Simulation summary

monoclinic Ca2Ir2InGa3 (space group Cm) by r2SCAN -> density of states at the Fermi level with spin-orbit coupling 0.50 per eV per atom
trigonal Ba3Zn3(TeO6)(PO4)2 (space group P321) by r2SCAN -> mean net atomic charge of Ba from Bader analysis 1.67 e, mean net atomic charge of Zn from Bader analysis 1.36 e, mean net atomic charge of P from Bader analysis 3.86 e, mean net atomic charge of Te from Bader analysis 3.43 e, mean net atomic charge of O from Bader analysis -1.45 e
hexagonal La2PdSb2 (space group P63mc) by r²SCAN+rVV10 -> mean Bader atomic volume of lanthanum 23.6 Å3, mean Bader atomic volume of palladium 23.1 Å3, mean Bader atomic volume of antimony 37.5 Å3
hexagonal TiW2AlC2 (space group P63/mmc) by r2SCAN -> interband imaginary permittivity ε″ at 0.5 eV 39, interband imaginary permittivity ε″ at 0.75 eV 21, interband imaginary permittivity ε″ at 1 eV 24, interband imaginary permittivity ε″ at 1.25 eV 23, interband imaginary permittivity ε″ at 1.5 eV 20, interband imaginary permittivity ε″ at 2 eV 19
orthorhombic KCuPaTe3 (space group Cmcm) by r²SCAN+rVV10 shifted to the HSE06 gap -> index of refraction along a at a wavelength of 589 nm 2.95, refractive index at 589 nm for light polarized along b 2.63, RI at 589 nm (along c) 2.99
Pt2FeGa (space group P4/mmm) by r2SCAN -> shortest Pt–Fe bond length 2.70 Å, shortest Pt–Ga bond length 2.70 Å
Ca7RuN6 (space group Pbcn), 99Ru Mössbauer spectrum by r2SCAN -> ruthenium isomer shift referenced to metallic ruthenium 0.09 mm/s, ruthenium nuclear quadrupole coupling e²Qq -0.33 mm/s, electric field gradient (EFG) Vzz at ruthenium nuclei -4.25 ×10²¹ V/m², EFG asymmetry parameter η at the Ru site 0.74
Sr2CrSbO6 (space group I4/m), 121Sb Mössbauer spectrum by r2SCAN -> isomeric shift of Sb referred to InSb 8.82 mm/s, antimony nuclear quadrupole coupling e²Qq -0.67 mm/s, electric field gradient (EFG) Vzz at antimony nuclei 1.53 ×10²¹ V/m², EFG asymmetry parameter η at the Sb site 0.00
monoclinic NaLa2BiO6 (space group P21/c) by r2SCAN -> calculated bandgap energy 2.92 eV
Mg2Rh5Si2As (space group P4/mbm) by r2SCAN -> plasma frequency ωp 3.31 eV, rms band velocity at the Fermi level 5.55 ×10⁵ m/s, resistivity–mean free path product (ρλ) 26.4 ×10⁻¹⁶ Ω m², minimum plasma energy ħω_p 2.20 eV, maximum plasma frequency 4.83 eV, best-axis ρλ 12.9 ×10⁻¹⁶ Ω m²
Chevrel phase ErMo6S8 by r2SCAN (remark: metallic, and in good metals electrons carry most of the heat) -> ratio of bulk modulus to shear modulus 2.08, speed of longitudinal sound waves 5.11 km/s, shear sound velocity 2.77 km/s, vm 3.09 km/s, Debye temperature TD 350 K, κ_min 0.86 W/m·K
ScZrV2O6 (space group P1) by HSE06 -> maximum magnitude of the atomic-sphere moment μ(V) 2.12 μB
orthorhombic Y3Zn3Ga2 (space group Cmcm) by r2SCAN -> shortest Zn–Ga bond length 2.55 Å, shortest Y–Zn bond length 3.02 Å
Hf4FeCo3 (space group I4/mmm) by r2SCAN -> magnetization 0.29 T, electron spin polarisation at εF 65 %
cubic NiRhCuSn (space group F-43m) by HSE06 -> calculated bandgap energy 0.00 eV
triclinic C24H32Lu2O22 (space group P-1) by r²SCAN+rVV10 -> occupation n_5d per Lu atom 1.2, normalized first moment of the occupied Lu 5d projected density of states about the VBM -3.95 eV, occupation n_4f per Lu atom 14, normalized first moment of the occupied Lu 4f projected density of states about the VBM -1.91 eV, occupation n_1s per H atom 0.5, normalized first moment of the occupied H 1s projected density of states about the VBM -6.13 eV
orthorhombic Y3Al4 (space group Cmcm) by r2SCAN -> width of the energy range where the principal components of Re ε differ in sign 0.00 eV, average interband dielectric loss factor ε″ over the 800–2500 nm band 38
tetragonal Sr2Rh6As5 (space group I4/mmm) by r2SCAN -> reflectance (λ = 450 nm) 45 %, reflectance (λ = 550 nm) 49 %, reflectance (λ = 633 nm) 50 %, reflectance (λ = 650 nm) 50 %
CsCu5Se3 (space group Pmma) by r2SCAN -> mean Bader atomic volume of cesium 37.1 Å3, mean Bader atomic volume of copper 12.8 Å3, mean Bader atomic volume of selenium 28.0 Å3
CaPt2InSi (space group P4/nmm) by r2SCAN -> mean Bader atomic volume of calcium 13.5 Å3, mean Bader atomic volume of platinum 26.3 Å3, mean Bader atomic volume of indium 19.9 Å3, mean Bader atomic volume of silicon 11.4 Å3
triclinic C12H21NO (space group P-1) by r²SCAN with spin–orbit coupling -> spin splitting ΔEVB 0.00 meV, valence-band spin-splitting constant 0.00 eV Å, magnitude of the conduction-band spin splitting 0.00 meV, spin-splitting coefficient αCB 0.00 eV Å
orthorhombic FeSn3 (space group Cmce) by r2SCAN -> atomic volume 22.8 Å³/atom
tetragonal Sr2Pt4InBi3 (space group P-4m2) by r²SCAN+rVV10 -> absorption cross section per unit volume of a small sphere in water from 400 to 700 nm 23 μm²/μm³, absorption cross section per unit volume of a small sphere in water from 700 to 1350 nm 6.8 μm²/μm³
monoclinic Cs2Ac2NpSe6 (space group C2/m) by HSE06 -> calculated bandgap energy 2.49 eV